First-principles data

Ge4Se3S, nanosheet by PBE -> EA 3.4 eV
cubic ZrOS (001) surface (P213), 8.6 Å thick film by PBE -> EA 3.0 eV
GaGeTe, point defect Ge_Te⁰ in a sheet, 24-atom host supercell by HSE06 (remark: doubtful) -> EA 4.4 eV
monoclinic SiCO4 (010) surface (Cc), 11.7 Å thick film by PBE+D3 -> EA 5.4 eV
GeBiSbTe4 (R3m), sheet, 1 layer by HSE06 (remark: doubtful) -> EA 4.0 eV
trigonal AlGa5N6 (10-10) surface (P31m), 9.5 Å thick film by PBEsol -> EA 3.9 eV
karrooite (Ti2MgO5), (001)-oriented surface, 10.0 Å thick film by PW91 -> EA 3.9 eV
trigonal Al4PBi2Sb (11-20) surface (P3m1), 6.5 Å thick film by PBE -> EA 4.4 eV
tetragonal TiHfO4 (100) surface (I-4m2), 7.8 Å thick film by PBE -> EA 3.9 eV
Hg3SeTe2 (P3m1), (11-20) surface, 6.8 Å film by PBEsol -> EA 4.3 eV
GeBiInTe4, sheet, under +1% of biaxial strain in its plane by r2SCAN+rVV10 (remark: doubtful) -> EA 4.6 eV
orthorhombic TiO2 (010) surface (Pnma), 7.5 Å thick film by r2SCAN -> EA 4.4 eV; vs measured: TiO2 (rutile, P42/mnm): electron affinity 4 eV (single crystal, vacuum-reduced n-type, derived using Au work function 4.9 eV, Au Schottky barrier height)